Simulation summary

crystal; symmetry; case; theory; remark; RPBE dissociative adsorption energy of H2S (adjacent fragments) [eV]
hexagonal In2Pt3; P63/mmc, #194; (0001) surface plane; RPBE; on (0001), S next to In and Pt, H to Pt; -0.15